Computed values

| crystal | space group | functional | remark | E_mix (ref. Sr3Mg4La and Sr3Cd4La, both P4/mmm) [meV/atom] |
|---|---|---|---|---|
| Sr3MgCd3La | I4/mmm | OFR2 | doubtful: it includes the strain energy of another functional's geometry | 2.148 |